DFT results

[PBEsol] indium(I) iodide (001) (Cmcm, orthorhombic), d_slab = 4.7 Å: ionization energy = 5.12 eV